Simulation summary

DFT-PBEsol run on HgZnB4C2Si2 (space group Pm) (remark: doubtful: the cell and its end members may not have kept one structure) finished: energy relative to the composition-weighted average of HgB2CSi and ZnB2CSi in their Pmn21 forms = -0.271 meV/atom